Calculated properties

## LaNi3Rh2 in Cmmm
r2SCAN results
worst-axis ρ0λ: 11.2 ×10⁻¹⁶ Ω m²

## Cs3K2IrO6 in C2/m
r2SCAN results
saturation magnetization: 0.10 T
degree of spin polarisation at the Fermi energy: 100 %